Simulation summary

Crystal; Symmetry; System; Method; Remark; Specific surface energy [J m-2]
fluorite-type BaCl2; -; (111) facet, film thickness 8.5 Å; PET-MAD-S 1.6 (machine-learned potential); -; 0.23
NbTiO4; Cmmm; (100) facet, film thickness 13.2 Å; PBE; doubtful: it includes the strain energy of another functional's geometry; 0.44